{"compound": "tetragonal Cu3SbTe4", "space_group": "I-42m", "method": "LDA", "near-Fermi-level density of states (DOS, window half-width ≈ 0.2 eV) [states/eV per atom]": 0.364}